| Crystal | Space group | Theory | Remark | Result |
|---|---|---|---|---|
| the Σ5 (310)[001] symmetric tilt grain boundary in CsCl-type NiAl | - | r²SCAN + Landauer transport | this method missed its lab check on pure metals' clean boundaries | resistance-area product 0.574 fΩ m²; mean electron reflection probability 36.5 %; Landauer G/A 0.6355 ×10¹⁵ S/m² |
| LuPdIn | P6̄2m, hexagonal | RPBE + Boltzmann transport | the same calculation in r2SCAN missed its lab check | ρph along the a axis at 295 K 56.5 uOhm cm; electron-phonon resistivity at 295 K along [001] 25.7 uOhm cm; average electrical resistivity over crystal directions at 295 K, phonon scattering only 40.4 uOhm cm |